{"compound": "Si", "system": "(F_i + Au_Si) complex, charge -1, spin 1/2, about Cs symmetry, nucleus: F with 1 Si at 1.63 Å, part of the defect, 2.67 Å from the atom with the most spin", "method": "HSE06 hybrid DFT", "remark": "sensitive to the k-mesh; rough, as it's sensitive to the k-mesh; in a test radical the isotropic part was over 25% off the all-electron value", "principal fluorine-19 hyperfine coupling closest to zero [MHz]": 55.4, "principal value of A(¹⁹F) with the second-largest magnitude [MHz]": 55.5, "¹⁹F principal hyperfine coupling constant (largest in magnitude) [MHz]": 81.6, "core-electron contribution A1c to the ¹⁹F Fermi contact term [MHz]": -4.03}
{"compound": "alpha-Al2O3", "space_group": "R-3c", "system": "(Va_O + F_O) complex, charge 0, spin 1/2, about C1 symmetry, nucleus: F with 3 Al at 1.77 to 2.07 Å, part of the defect, 2.53 Å from the atom with the most spin", "method": "HSE06 hybrid DFT", "remark": "in a test radical the isotropic part was over 25% off the all-electron value", "principal fluorine-19 hyperfine coupling closest to zero [MHz]": 1073, "principal value of A(¹⁹F) with the second-largest magnitude [MHz]": 1078, "¹⁹F principal hyperfine coupling constant (largest in magnitude) [MHz]": 1305, "core-electron contribution A1c to the ¹⁹F Fermi contact term [MHz]": -29.8}
{"compound": "alpha-quartz SiO2", "system": "(P_Si + F_O) complex, charge -1, spin 1/2, about C1 symmetry, nucleus: F with 1 Si at 1.69 Å, part of the defect, 2.64 Å from the atom with the most spin", "method": "HSE06 hybrid DFT", "remark": "this charge is never the stable one; in a test radical the isotropic part was over 25% off the all-electron value", "principal fluorine-19 hyperfine coupling closest to zero [MHz]": 81.3, "principal value of A(¹⁹F) with the second-largest magnitude [MHz]": 88.4, "¹⁹F principal hyperfine coupling constant (largest in magnitude) [MHz]": 282, "core-electron contribution A1c to the ¹⁹F Fermi contact term [MHz]": -39.7}
{"compound": "4H-SiC", "space_group": "P63mc", "system": "F on C's site next to P on Si's site, 4H polytype, charge +1, spin 1/2, on the hexagonal site of Si and the quasi-cubic site of C, about C1 symmetry, nucleus: F with 2 Si at 1.77 Å, part of the defect, 2.58 Å from the atom with the most spin", "method": "HSE06 hybrid DFT", "remark": "in a test radical the isotropic part was over 25% off the all-electron value", "principal fluorine-19 hyperfine coupling closest to zero [MHz]": 389, "principal value of A(¹⁹F) with the second-largest magnitude [MHz]": 402, "¹⁹F principal hyperfine coupling constant (largest in magnitude) [MHz]": 519, "core-electron contribution A1c to the ¹⁹F Fermi contact term [MHz]": -21.5}
{"compound": "monoclinic HfO2", "space_group": "P21/c", "system": "F on O's site next to interstitial F, charge -1, spin 1/2, on the O site with 3 Hf at a mean 2.08 Å, about C1 symmetry, nucleus: F with 3 Hf at 2.19 to 2.65 Å, 1 F at 2.23 Å and 3 O at 2.35 to 2.47 Å, part of the defect, 2.65 Å from the atom with the most spin", "method": "HSE06 hybrid DFT", "remark": "in a test radical the isotropic part was over 25% off the all-electron value", "principal fluorine-19 hyperfine coupling closest to zero [MHz]": 23.5, "principal value of A(¹⁹F) with the second-largest magnitude [MHz]": 24.5, "¹⁹F principal hyperfine coupling constant (largest in magnitude) [MHz]": 32.1, "core-electron contribution A1c to the ¹⁹F Fermi contact term [MHz]": -0.51}
{"compound": "sinoite (Si2N2O)", "system": "(Va_Si + F_O) complex, charge -1, spin 1, about C1 symmetry, nucleus: F with 1 Si at 1.58 Å, part of the defect, 3.01 Å from the atom with the most spin", "method": "HSE06 hybrid DFT", "remark": "in a test radical the isotropic part was over 25% off the all-electron value", "principal fluorine-19 hyperfine coupling closest to zero [MHz]": -1.76, "principal value of A(¹⁹F) with the second-largest magnitude [MHz]": -6.88, "¹⁹F principal hyperfine coupling constant (largest in magnitude) [MHz]": -9.20, "core-electron contribution A1c to the ¹⁹F Fermi contact term [MHz]": -0.88}
{"compound": "beta-Ga2O3", "system": "(Va_Ga + F_O) complex, charge -1, spin 1/2, on the Ga site with 4 O at a mean 1.84 Å and the O site with 3 Ga at a mean 1.91 Å, about Cs symmetry, nucleus: F with 2 Ga at 1.95 to 1.96 Å, part of the defect, 6.31 Å from the atom with the most spin", "method": "HSE06 hybrid DFT", "remark": "in a test radical the isotropic part was over 25% off the all-electron value", "principal fluorine-19 hyperfine coupling closest to zero [MHz]": -0.12, "principal value of A(¹⁹F) with the second-largest magnitude [MHz]": 0.40, "¹⁹F principal hyperfine coupling constant (largest in magnitude) [MHz]": 0.65, "core-electron contribution A1c to the ¹⁹F Fermi contact term [MHz]": -0.02}
{"compound": "InGaZnO4", "space_group": "P2/m", "system": "F on O's site next to interstitial F, Ga and Zn ordered in rows, charge +1, spin 1/2, on the O site with 2 Ga and 2 Zn at a mean 1.99 Å, about C1 symmetry, nucleus: F with 1 Ga at 1.83 Å, part of the defect, 4.05 Å from the atom with the most spin", "method": "HSE06 hybrid DFT", "remark": "in a test radical the isotropic part was over 25% off the all-electron value", "principal fluorine-19 hyperfine coupling closest to zero [MHz]": 0.64, "principal value of A(¹⁹F) with the second-largest magnitude [MHz]": -2.06, "¹⁹F principal hyperfine coupling constant (largest in magnitude) [MHz]": -3.87, "core-electron contribution A1c to the ¹⁹F Fermi contact term [MHz]": -0.87}
{"compound": "GaN", "system": "(F_i + Va_Ga) complex, charge -1, spin 1/2, about C1 symmetry, nucleus: F with 1 N at 1.44 Å, part of the defect, 2.51 Å from the atom with the most spin", "method": "HSE06 hybrid DFT", "remark": "in a test radical the isotropic part was over 25% off the all-electron value", "principal fluorine-19 hyperfine coupling closest to zero [MHz]": 39.6, "principal value of A(¹⁹F) with the second-largest magnitude [MHz]": 48.9, "¹⁹F principal hyperfine coupling constant (largest in magnitude) [MHz]": 153, "core-electron contribution A1c to the ¹⁹F Fermi contact term [MHz]": -25.1}